Calculated properties

compound  system  theory  remark  result
amorphous multicomponent oxide with In, Ga and Zn cations in a mole ratio of 3:1:2  O atom (bonded to 1 In, 1 Ga and 1 Zn at 1.84 to 2.06 Å), defect-free, quenched sample 5  LAK on r²SCAN geometries  such values missed their lab check; a learned potential made the glass  C_Q(¹⁷O) 5.22 MHz
amorphous multicomponent oxide with In, Ga and Zn cations in a mole ratio of 5:1:6  O atom (bonded to 2 In and 1 Ga; 1.63 Å from the defect) at an O vacancy holding two H (charge +2; as one H on metal and a hydroxyl; the missing O was bonded to 3 In; nearest metals In at 2.0 Å, In at 2.3 Å, In at 2.6 Å, In at 2.9 Å and In at 3.3 Å)  HSE06 on r²SCAN geometries  such values missed their lab check; a learned potential made the glass  C_Q(¹⁷O) 3.97 MHz
InGaZnO$_{4}$ (amorphous)  O atom (bonded to 1 In, 1 Ga and 1 Zn at 1.80 to 2.10 Å), defect-free, quenched sample 8  LAK on r²SCAN geometries  such values missed their lab check; a learned potential made the glass  C_Q(¹⁷O) 4.96 MHz
amorphous multicomponent oxide with In, Ga and Zn cations in a mole ratio of 4:2:3  O atom (bonded to 1 Ga and 2 Zn; 3.97 Å from the defect) at an O vacancy holding two H (charge +2; as one H on metal and a hydroxyl; the missing O was bonded to 3 In and 1 Zn; nearest metals In at 2.0 Å, Zn at 2.1 Å, In at 2.3 Å, In at 2.7 Å and Ga at 3.1 Å)  HSE06 on r²SCAN geometries  such values missed their lab check; a learned potential made the glass  C_Q(¹⁷O) 6.09 MHz
amorphous multicomponent oxide with In, Ga and Zn cations in a mole ratio of 1:3:2  O atom (bonded to 1 In, 2 Ga and 1 Zn; 2.45 Å from the defect) at an O vacancy holding one H (charge +1; as H on metal; the missing O was bonded to 3 Ga and 1 Zn; nearest metals Ga at 1.8 Å, Ga at 2.2 Å, Ga at 2.3 Å, Zn at 2.3 Å and Ga at 2.9 Å)  LAK on r²SCAN geometries  such values missed their lab check; a learned potential made the glass  C_Q(¹⁷O) 1.80 MHz
non-crystalline In-Ga oxide of metal composition In:Ga = 3:1  O atom (bonded to 3 In at 2.06 to 2.10 Å), defect-free, quenched sample 1  LAK on r²SCAN geometries  such values missed their lab check; a learned potential made the glass  C_Q(¹⁷O) 5.68 MHz
amorphous multicomponent oxide with In, Ga and Zn cations in a mole ratio of 1:1:2  O atom (bonded to 1 In and 3 Zn at 1.91 to 2.25 Å), defect-free, quenched sample 6  r²SCAN with semicore states  such values missed their lab check; a learned potential made the glass  C_Q(¹⁷O) 2.83 MHz
non-crystalline Ga-Zn oxide of metal composition Ga:Zn = 5:1  O atom (bonded to 3 Ga; 3.62 Å from the defect) at an O vacancy (charge +2; the missing O was bonded to 4 Ga; nearest metals Ga at 1.9 Å, Ga at 2.1 Å, Ga at 2.2 Å, Ga at 2.4 Å and Ga at 3.6 Å)  DFT (r2SCAN)  such values missed their lab check; a learned potential made the glass  C_Q(¹⁷O) 5.76 MHz; η$_{Q}$ 0.59